First-principles data

Within DFT (r2SCAN), an O atom (bonded to 1 In and 2 Ga; 2.88 Å from the defect) at interstitial H (charge -1; as a hydroxyl; nearest metals Ga at 2.4 Å, Zn at 2.8 Å, In at 2.9 Å, Ga at 3.0 Å and Ga at 3.2 Å) in a-InGaZnO4 (low density, 5.24 g/cc) (remark: such values missed their lab check; a learned potential made the glass; it may ionize in a larger cell; metals trap two of the electrons, and in HSE06 such forms are almost never as stable as charge +1; includes a lasting rearrangement of the glass) is found to have a nuclear quadrupole coupling constant C_Q of ¹⁷O of 4.30 MHz and an electric-field-gradient (EFG) asymmetry η of 0.66.